Simulation summary

We ran DD-PBE0 on HSE06 geometries on Hf_In–V_In in c-In2O3 (charge -1, spin 1/2, on the In site with 6 O at a mean 2.18 Å and the In site with 6 O at a mean 2.19 Å, about C1 symmetry, nucleus: In with 6 O at 2.12 to 2.22 Å, 2.16 Å from the atom with the most spin) (remark: this charge is never the stable one; the isotropic part lacks core polarization) and found that its indium-115 isotropic HFC constant is -119 MHz and its anisotropic ¹¹⁵In hyperfine interaction constant b (A∥ = a + 2b) is -2.05 MHz.